Simulation summary

r²SCAN+rVV10 gives copper cluster (n = 3) on a bare monoclinic-phase ZrO2(-111) substrate (unreacted adsorbed state) (remark: this method missed its lab check) an energy of the heaped or upright form less the flat-lying form of 0.34 eV.
harmonic transition-state theory on optB88-vdW//rev-vdW-DF2 gives the reaction CH3O* → HCHO* + H* on Al/Rh-terminated RhAl(110) (remark: the same calculation in rev-vdW-DF2 missed its lab check on barriers) a base-10 logarithm of the forward reaction rate constant in s⁻¹ at 200 °C of 2.0, a base-10 logarithm of the forward reaction rate constant in s⁻¹ at 300 °C of 3.8, a base-10 logarithm of the forward reaction rate constant in s⁻¹ at 400 °C of 5.1 and a log10 of the site-normalized backward rate constant in s⁻¹ at unit coverages, 300 °C of 7.3.
ωB97M-V//PBE0-D3(BJ) gives the gas-phase reaction Si(nBu)F3 → SiF3 + nBu a bond strength as the dissociation enthalpy at T = 298 K of 418.0 kJ/mol, a Gibbs free energy of reaction at 298 K and 1 bar of 360 kJ/mol, a Gibbs free energy of reaction at 500 K and 1 bar of 320 kJ/mol and a Gibbs free energy of reaction at 700 K and 1 bar of 279 kJ/mol.
r²SCAN with semicore states predicts that an O atom (bonded to 4 Zn at 1.95 to 1.99 Å) in a-InGaZnO (In:Ga:Zn = 1:1:4) (quenched structure 1, no defects) (remark: such values missed their lab check; a learned potential made the glass) has a nuclear quadrupole coupling constant C_Q of ¹⁷O of 2.61 MHz.
PBEsol + Boltzmann transport with a constant mean free path gives FeB-type HfSi (crystal structure from r²SCAN, cell edges b, c, a in order of increasing length) (remark: the same calculation in r2SCAN missed its lab check) an apparent carrier conc. n_Hall at 295 K (from magnitude of avg. RH) of 0.610 ×10²² cm⁻³ and a Hall mobility per nm of mean free path at 295 K of 3.34 cm²/(V s).
PBEsol + Landauer transport gives the bcc Mo(110) / Y-terminated C15 Al2Y(111) junction (bottom layer named first, 23:6 surface-cell coincidence, residual strain ≤ 1.5%, close-packed rows at 9° to those of the preceding crystal) (remark: the same calculation in r2SCAN missed its lab check on sharp joins of pure metals; an idealized interface) a specific resistance of 2.10 fΩ m², a mean electron reflection probability for incidence from the lower Mo of 77.3 %, a ⟨R⟩ from the top Al2Y side of 37.1 % and an area-normalised Landauer conductance, G/A of 0.2720 ×10¹⁵ S/m².
DFT-r2SCAN predicts that an In atom (with a share of the trapped electrons; neighbours O at 2.10, 2.11, 2.11, 2.15 and 2.53 Å; nearest metal In at 2.88 Å; 6.21 Å from the defect) at interstitial H (charge -1; as a hydroxyl; nearest metals Zn at 2.2 Å, In at 2.4 Å, In at 2.6 Å, Ga at 2.7 Å and Zn at 3.2 Å) in amorphous In-Ga-Zn oxide (In:Ga:Zn = 4:1:1) (remark: such values missed their lab check, which had only other elements; a learned potential made the glass; the structure isn't a minimum in HSE06; metals trap two of the electrons, and in HSE06 such forms are almost never as stable as charge +1; includes a lasting rearrangement of the glass) has a ¹¹⁵In nuclear quadrupole coupling constant (C_Q) of 225 MHz and an EFG asymmetry parameter η of 0.37.
CCSD(T)//ωB97X-D3(BJ) gives V⁺ production in the gas phase through e⁻ + VF → V⁺ + F + 2e⁻ (remark: not checked against measurements) a minimum energy thermochemically required for the reaction at 0 K of 12.43 eV.
HSE06 on r²SCAN geometries gives an O atom (bonded to 2 In, 1 Ga and 1 Zn at 1.94 to 2.20 Å) in InGaZnO4 in the amorphous phase (quenched structure 5, no defects) (remark: such values missed their lab check; a learned potential made the glass) a nuclear quadrupole coupling constant C_Q of ¹⁷O of -2.17 MHz.
ωB97M-V//ωB97X-D3(BJ) predicts that the gas-phase dissociation Mo(EtCp)(CO)2(NO)⁻ → Mo(EtCp)(CO)(NO)⁻ + CO (remark: not checked against measurements) has a ΔE_diss(0 K) of 1.40 eV.
HSE06-D3//r²SCAN+rVV10 predicts that Ga2Cl6 on the hydroxylated (0001) face of alpha-phase Al2O3 bearing 15.3 bridging OH nm⁻² (undissociated, 0.73 molecules/nm²) (remark: not checked against measurements; partly dissociated, with a bond stretched by over 18%; at best metastable, as a reacted form is lower in r2SCAN+rVV10) has an energy of adsorption, negative when adsorption is favorable of -2.86 eV.
DFT-r2SCAN gives an O atom (of a hydroxyl; neighbours Zn at 2.07 Å (which has 4 O), Zn at 2.08 Å (4 O), In at 2.30 Å (5 O); H at 0.973 Å; 0.97 Å from the defect) at an O vacancy holding two H (charge +2; as one H on metal and a hydroxyl; the missing O was bonded to 3 In; nearest metals In at 2.1 Å, In at 2.2 Å, In at 2.9 Å, Zn at 3.5 Å and In at 3.6 Å) in amorphous In-Zn-O with In:Zn = 1:5 (remark: not checked against measurements; a learned potential made the glass; without the cell's charged background, about 0.2 eV higher per unit of positive charge; with the core hole its sign may differ) an initial-state ΔBE(O 1s) vs. the O mean in the defect-free film of 1.13 eV and an O 1s BE shift (initial state only, same atom, defective minus pristine) of 1.63 eV.
a collision-limit estimate on CCSD(T)//PBE0-D3(BJ) gives the gas-phase reaction RhCp(CO)(py) → RhCp(py) + CO (py: pyridine) (remark: not checked against measurements) an upper bound on log10(k∞/s⁻¹) at 200 °C of 5.1, an upper bound on log10(k∞/s⁻¹) at 300 °C of 7.3 and an upper bound on log10(k∞/s⁻¹) at 400 °C of 8.8.
rev-vdW-DF2 gives the reaction Co(CH2CHCH2)* → Co* + CH2CHCH2* on Si-terminated CoSi2(111) precovered with 16.1 Si per nm² (A = 1.12 nm²) a Co-C separation at the saddle point for the dissociating bond of 2.57 Å, a magnitude of the TS imaginary frequency with the slab atoms held fixed of 64 cm⁻¹, a q_Bader(ads) at the TS of -0.68 e and a change in forward activation energy on including zero-point energy of -0.04 eV.
B2GP-PLYP-D3(BJ)//ωB97X-D3(BJ) predicts that gaseous RuOI (name: iodooxoruthenium) (remark: not checked against measurements; a ground state's spin is unsure; probably a little low, as the bonds to iodine come out too short) has a vertical electron affinity of 2.06 eV.
transition-state theory on r²SCAN+rVV10 predicts that the reaction N-H* + SiMe2(NMe2)2 → N-SiMe2(NMe2)* + HNMe2 (SiMe2(NMe2)2 = bis(dimethylamino)dimethylsilane) on amorphous Si3N4 surface with 4.3 NH2 nm⁻² and 4.3 NH nm⁻² (surface cell area 1.16 nm², p = 10 Pa) (remark: this method missed its lab check on sticking probabilities; its edge-sharing tetrahedra may be unusually reactive; one patch of a glass that a learned potential made; the slab has a lower form) has a kB T² d ln k/dT for the reaction from the adsorbed state at 250 °C of 1.42 eV, a log10 of the pre-exponential factor for the reaction from the adsorbed state in s⁻¹ at 250 °C of 11.3, a log10 k_fwd (k_fwd in s⁻¹, adsorbed reactant) at 250 °C of -2.4, a base-10 logarithm of the reverse rate coefficient in s⁻¹ at 250 °C of -4.0 and a lg of the reactive collision probability at the surface at 250 °C of -14.4.
ωB97X-D3(BJ) gives the gas-phase ligand-exchange TS for Ir(CH2CHCH2)(CO)3 + AlH3 → IrH(CO)3 + AlH2(CH2CHCH2) (S = 0 pathway) an Ir-C distance (breaking bond) of 2.16 Å, an Ir–C Mayer BO (bond being broken) of 1.00, an Al-H distance (breaking bond) of 1.59 Å, an Al–H Mayer BO (bond being broken) of 0.93, an Ir···H separation in the nascent bond of 3.27 Å and a MBO of the forming Ir–H bond of 0.02.
DFT-r2SCAN predicts that an O atom (of a hydroxyl; neighbours Ga at 1.85 Å (which has 4 O), In at 2.14 Å (3 O); H at 0.992 Å; 0.99 Å from the defect) at interstitial H (charge -1; as a hydroxyl; nearest metals Ga at 2.3 Å, In at 2.5 Å, In at 2.8 Å, In at 3.1 Å and In at 3.4 Å) in amorphous In-Ga-O with In:Ga = 1:1 (remark: such values missed their lab check; a learned potential made the glass; metals trap two of the electrons, and in HSE06 such forms are almost never as stable as charge +1; includes a lasting rearrangement of the glass) has a nuclear quadrupole coupling constant C_Q of ¹⁷O of 6.90 MHz and an EFG asymmetry parameter η of 0.56.
RPBE on rescaled r²SCAN geometries gives vacancy-trapped nitrogen in Ru (P63/mmc) (N coordination: 3 Ru, incl. E_f(vacancy), N source: N2 gas) (remark: not checked against measurements) a solution energy without ZPE correction of 3.57 eV and a ZPE-corrected solution energy (ZPE from r2SCAN) of 3.59 eV.
DFT-r2SCAN predicts that a Fe interstitial defect in α-quartz SiO2 (P3221) (spin state with total moment 4 μB for defect charge 0 and 3 μB for defect charge -1) (remark: the spin is unsure; such values missed their lab check) has a relaxation energy in charge state 0, from the equilibrium geometry of charge state -1 of 1.53 eV and a relaxation energy in charge state -1, from the equilibrium geometry of charge state 0 of 1.08 eV.
B2GP-PLYP-D3(BJ)//ωB97X-D3(BJ) gives gaseous Ga(NEt2)3 (name: tris(diethylamido)gallium) (remark: not checked against measurements) an adiabatic ionization energy of 6.90 eV, an EA_adiab of -0.05 eV and a vertical detachment energy (VDE) of the anion of 1.03 eV.
r²SCAN ΔSCF on r²SCAN+rVV10 geometries predicts that a surface Al atom (bonded to 6 Ru and 4 Al, and to Br of the adsorbate; 0.1 Å below the adsorbate-free surface's top heavy atom; one of 2 alike) beside reacted SiBr4 (split into BrSi (on Ru), 2 × Br (on Al and Ru) and Br (on Ru)) on bare RuAl(110) (coverage 1.00 per nm²) (remark: its lab check passed, but had no case like this; other products may be lower) has a binding energy offset of the aluminum 2p3/2 photoemission peak from the substrate's own peak of 0.71 eV, an initial-state contribution to the Al 2p3/2 core-level shift relative to the substrate peak of 0.86 eV and an Al 2p3/2 core-level shift from the substrate line (final-state part only) of -0.15 eV.
HSE06 on r²SCAN+rVV10 geometries predicts that tetragonal (P42/nmc) Hf0.5Zr0.5O2 with Si on 6.25% of the cation sites (clamped to the polar phase's (001) plane at -1% biaxial strain, in its own lowest orientation, one quasi-random Hf15Zr15Si2O64 cell) (remark: the same calculation in r2SCAN+rVV10 missed its lab check; the monoclinic phase is strongly distorted; the tetragonal cell is distorted, and is tetragonal only on average) has a relative energy ΔE (vs. monoclinic film) of 17.2 meV per formula unit.
PBE0-D3(BJ)//ωB97X-D3(BJ) predicts that the gas-phase dissociative ionization e⁻ + IrCp(C2H4)2 → Ir(C2H4)2⁺ + Cp + 2 e⁻ (remark: not checked against measurements; a ground state's spin is unsure) has a minimum energy thermochemically required for the reaction at 0 K of 11.18 eV.
rev-vdW-DF2//r²SCAN+rVV10 predicts that the reaction HfCp2Me2 → Hf(C5H5)2Me* + Me* (HfCp2Me2 = bis(cyclopentadienyl)dimethylhafnium) at a full inhibitor layer of 3-hexyne (bound by hexyne → C6H9* + ½ H2; 3.4 per nm²), less one molecule per cell, on bare tungsten(110) (supercell area of 1.48 nm²) (remark: not checked against measurements; from a constrained structure, not a true saddle) has a transition-state level, with the zero of energy at the separated reactants of 2.14 eV, a barrier height measured from the adsorbed state of 2.81 eV and a shift of the transition-state energy by the inhibitor, inhibited less uninhibited surface, each at its best site of 4.02 eV.
rev-vdW-DF2 predicts that the reaction SiHN(CH3)2* → SiN(CH3)2* + H* on Si-terminated NiSi2(111) has a Si-H separation at the saddle point for the dissociating bond of 1.79 Å, a magnitude of the TS imaginary frequency with the slab atoms held fixed of 118 cm⁻¹, a q_Bader(ads) at the TS of -0.50 e and a change in forward activation energy on including zero-point energy of -0.09 eV.
ωB97X-D3(BJ) gives gaseous WO2F2⁺ (doublet, cation of: difluorodioxotungsten) a highest oxygen atomic spin population (Hirshfeld) of 0.81 and a spin population (Hirshfeld) of each fluorine atom of -0.01.
RPBE//rev-vdW-DF2 predicts that Cu(111) with adsorbed AlH2I (remark: the same calculation in rev-vdW-DF2 missed its lab check on binding energies) has a harmonic free energy of adsorption at 10 Pa and 200 °C of 0.24 eV, a harmonic free energy of adsorption at 10 Pa and 300 °C of 0.49 eV and a harmonic free energy of adsorption at 10 Pa and 400 °C of 0.74 eV.
optB88-vdW//rev-vdW-DF2 gives CH3CHC(O)CHCHCHCH(a) → CH2CHC(O)CHCHCHCH(a) + H(a) on the Ni(111) facet (remark: not checked against measurements; close to its periodic image, so may depend on the cell's size) a reaction energy E_rxn, non-interacting separate adsorbates of -0.17 eV.
DFT-r2SCAN gives an O atom (bonded to 2 Ga and 1 Zn at 1.89 to 2.03 Å) in amorphous In-Ga-Zn oxide (In:Ga:Zn = 1:1:2) (defect-free, quenched sample 5) (remark: such values missed their lab check; a learned potential made the glass) a nuclear quadrupole coupling constant C_Q of ¹⁷O of 4.85 MHz and an EFG asymmetry parameter η of 0.83.
r²SCAN+rVV10 gives the band of the rock of NH2 bonded to Al (the 3rd highest in wavenumber of 3 such; 2 modes per cell) on AlN(0001), with NH2 on three in four of the top Al atoms and NH3 on the rest (1.0 nm² cell) (remark: the slab has an unscreened polarization field) a weight of the assigned motion in the band of 65 %.
DFT-HSE06 gives V_O with 2 N substituting for 2 adjacent O, near the amorphous Al2O3/amorphous In3GaZn2O8 interface (0.4 Å deep in a-In3GaZn2O8, measured from interface 1) (remark: one site in one model; the glass itself may hold the carrier; includes a wider rearrangement of the stack; an unsure charge correction; this method missed its lab check) a defect level (+4/+1) above EV of a-In3GaZn2O8 of 1.76 eV.